Computed values

Calculations on LuPd2Ge (space group Pnma, #62) with r2SCAN yield a volumetric mass density of 10.86 g/cm^3, a formation energy with respect to competing phases of -7 meV per atom, a cohesive energy of 5.01 eV atom⁻¹ and a density of states at the Fermi level of 0.28 per eV per atom.

With r2SCAN, we obtain for Li2CoGe (space group F-43m) a volumetric mass density of 4.70 g/cm^3, a formation energy with respect to competing phases of 111 meV per atom and a cohesive energy of 3.11 eV atom⁻¹.

Calculations on Ba2CrO4 (space group C2/m, #12) with r2SCAN+U yield a volumetric mass density of 5.40 g/cm^3 and a formation energy with respect to competing phases of 27 meV per atom.

With r2SCAN, we obtain for BaFe2SbO6 (space group P21/m, #11) a volumetric mass density of 5.10 g/cm^3, a formation energy with respect to competing phases of 92 meV per atom and a cohesive energy of 5.00 eV atom⁻¹.

Calculations on B2 RhAl (space group Pm-3m) with PBE yield a volumetric mass density of 7.98 g/cm^3, a formation energy with respect to competing phases of -340 meV per atom, a cohesive energy of 5.66 eV atom⁻¹ and a density of states at the Fermi level of 0.25 per eV per atom. Measurements on it find a density of 8.1 g/cm³ (X-ray).

Calculations on D03 Fe3Ge with r2SCAN yield a volumetric mass density of 8.38 g/cm^3, a formation energy with respect to competing phases of 65 meV per atom, a cohesive energy of 4.48 eV atom⁻¹ and a density of states at the Fermi level of 0.71 per eV per atom.

With r2SCAN, we obtain for LiPtGe4 (space group I4/mcm, #140) (NSP calculation) a volumetric mass density of 8.18 g/cm^3, a cohesive energy of 3.95 eV atom⁻¹ and a density of states at the Fermi level of 0.30 per eV per atom.

Calculations on (Se6S2)(SeCl2)2 (space group P1, #1) with r2SCAN+rVV10 yield a volumetric mass density of 3.60 g/cm^3, a formation energy with respect to competing phases of 68 meV per atom and a cohesive energy of 2.48 eV atom⁻¹.

With r2SCAN+rVV10, we obtain for spinel CdCr2S4 a volumetric mass density of 4.26 g/cm^3, a formation energy with respect to competing phases of -37 meV per atom and a cohesive energy of 4.04 eV atom⁻¹. Experiment gives it a density of 4.23 g/cm³ (spinel).

With PBE, we obtain for KZn4Sb3O12 (space group R3, #146) a volumetric mass density of 5.44 g/cm^3, a formation energy with respect to competing phases of -23 meV per atom and a cohesive energy of 4.00 eV atom⁻¹.

Calculations on ZrOF2 (space group P4/mmm, #123) with PBE yield a volumetric mass density of 3.40 g/cm^3, a formation energy with respect to competing phases of 76 meV per atom and a cohesive energy of 6.43 eV atom⁻¹.

With r2SCAN, we obtain for CaMn2As2 (space group P-3m1, #164) a volumetric mass density of 4.62 g/cm^3 and a cohesive energy of 3.77 eV atom⁻¹.

With r2SCAN, we obtain for KAgS (space group P63/mmc, #194) a volumetric mass density of 4.00 g/cm^3, a formation energy with respect to competing phases of 14 meV per atom and a cohesive energy of 3.02 eV atom⁻¹.

Calculations on MnOF (space group Pnma, #62) with PBE yield a volumetric mass density of 3.70 g/cm^3, a formation energy with respect to competing phases of 43 meV per atom and a cohesive energy of 4.69 eV atom⁻¹.

Calculations on Li5Hg2As3Se12 (space group P-4, #81) with r2SCAN yield a volumetric mass density of 4.74 g/cm^3, a formation energy with respect to competing phases of 88 meV per atom and a cohesive energy of 2.67 eV atom⁻¹.

Calculations on TiHCl2 (space group C2/c, #15) with r2SCAN+U+rVV10 yield a volumetric mass density of 2.57 g/cm^3 and a formation energy with respect to competing phases of 157 meV per atom.